* Ba₂MnS₃(001) surface [Pnma], terminated by Ba over S, from the bulk band edges: r²SCAN+rVV10 E_vac − E_VBM 3.87 eV
* HgZn₃Se₄(110) surface [Pmn2₁], terminated by HgSe over ZnSe, from the bulk band edges: HSE06 E_vac − E_VBM 6.04 eV
* Sr₂ZrO₄(101) surface [Pbam], terminated by O over O and Sr, from the bulk band edges: r2SCAN E_vac − E_VBM 4.62 eV
* Al2Mo3O12 [Pbcn], (010) surface, ending in 4 O over Mo and 2 Mo, from the bulk band edges: r2SCAN E_vac − E_VBM 10.25 eV
* KGdW2O8 [C2/c], (11-2) surface, ending in 2 O over O, from the bulk band edges: r2SCAN E_vac − E_VBM 7.45 eV
* AlSiP₃(010) surface [Pnma], terminated by a half layer of P over Al, from the bulk band edges: r2SCAN E_vac − E_VBM 5.11 eV
* chalcopyrite-ordered Ga₂SbAs(110) surface, terminated by Ga over SbAs, from the bulk band edges: HSE06 E_vac − E_VBM 5.00 eV
* BiAsSe₃(0001) surface [R3m], terminated by Se over Bi, from the bulk band edges: HSE06 E_vac − E_VBM 5.76 eV
* BaMg₂Ti₂O₇(110) surface [Imm2], terminated by a half layer of O over Ba, from the bulk band edges: HSE06 E_vac − E_VBM 4.77 eV
* BaSr₅O₆(10-1) surface [C2/m], terminated by BaSr₅O₆ over BaSr₅O₆, from the bulk band edges: HSE06 E_vac − E_VBM 4.42 eV
* BaMg₂Se₃(011) surface [Immm], terminated by a half layer of Ba over Se, from the bulk band edges: HSE06 E_vac − E_VBM 4.35 eV
* AgVP₂O₇(10-1) surface [P2₁/c], terminated by O (out of PO) over O, P (out of PO), O, O, P, 3 O, AgV, AgV, 3 O, P, O, O and PO, from the bulk band edges: HSE06 E_vac − E_VBM 7.66 eV
* chalcopyrite AgInSe₂(101) surface, terminated by Se over In, Se and In, from the bulk band edges: r²SCAN+rVV10 E_vac − E_VBM 5.65 eV
* Cu₃PSe₂S₂(100) surface [Pmn2₁], terminated by a half layer of Cu over S, from the bulk band edges: HSE06 E_vac − E_VBM 6.19 eV
* BaTe₂(001) surface [Pnma], terminated by Ba over Te, from the bulk band edges: HSE06 E_vac − E_VBM 4.15 eV
* C6H18MnN4Se3Sn [P-1], (001) surface, ending in H over 2 H, from the bulk band edges: r²SCAN+rVV10 E_vac − E_VBM 3.75 eV
* Bi₃GaO₆(010) surface [Cmc2₁], terminated by 2 O over O, from the bulk band edges: r2SCAN E_vac − E_VBM 6.27 eV
* Ba₄Fe₃Se₁₀(001) surface [P2₁/c], terminated by Se over Ba, from the bulk band edges: r²SCAN+rVV10 E_vac − E_VBM 3.59 eV
* Ca2NiN2 [I4/mmm], (101) surface, ending in Ca over N, from the bulk band edges: r2SCAN E_vac − E_VBM 2.39 eV
* karrooite (MgTi₂O₅) [Cmcm], (001) slab, terminated by MgO over O, from the bulk band edges: r2SCAN E_vac − E_VBM 5.58 eV
* α-NaSbS₂(010) surface, terminated by Na over Sb, from the bulk band edges: r2SCAN E_vac − E_VBM 4.47 eV
* Ba₂NbF₈(130) surface [Cm], terminated by F over F, from the bulk band edges: r2SCAN E_vac − E_VBM 4.47 eV
* BaCu(PO₄)F(010) surface [P2₁2₁2₁], terminated by a half layer of O over a half layer of O, Cu, O, P, F, BaO, BaO, F, P, O, Cu, 2 O, 2 O and Cu, from the bulk band edges: HSE06 E_vac − E_VBM 7.99 eV
* NdPO₄(21-30) surface [P6₂22], terminated by O (out of Nd₂P₂O₂) over NdPO₃ (out of NdPO₆), O, NdPO₂ (out of Nd₂P₂O₂), O, NdPO₅ (out of NdPO₆) and O, from the bulk band edges: HSE06 (remark: 4f levels left out) E_vac − E_VBM 8.63 eV
* CrThS₃(100) surface [Pnma], terminated by 2 S over Th and S, from the bulk band edges: r2SCAN E_vac − E_VBM 4.99 eV
* PdSiS₃(001) surface [C2/m], terminated by S over Si, from the bulk band edges: r²SCAN+rVV10 E_vac − E_VBM 6.18 eV
* Ca₃MnFe₂O₈(100) surface [P2₁], terminated by 2 O over O, from the bulk band edges: HSE06 E_vac − E_VBM 6.91 eV
* SrAl2SiO3N2 [P212121], (001) surface, ending in O over SrAlO, from the bulk band edges: HSE06 E_vac − E_VBM 5.86 eV
* MgZnSe₂(101) surface [I-42d], terminated by a half layer of Se over Zn, from the bulk band edges: HSE06 E_vac − E_VBM 7.34 eV
* ternary skutterudite Rh₂Ge₃Se₃(11-20) surface, terminated by Ge₂Se₂ over Rh₄Ge₂Se₂, from the bulk band edges: HSE06 E_vac − E_VBM 4.86 eV
* Ba3Y2WO9 [P-3m1], (10-10) surface, ending in half a plane of O over BaY, from the bulk band edges: HSE06 E_vac − E_VBM 6.61 eV
* MgCd2S3 [Cmc21], (110) surface, ending in MgCdS2 over Cd2S2, from the bulk band edges: HSE06 E_vac − E_VBM 6.87 eV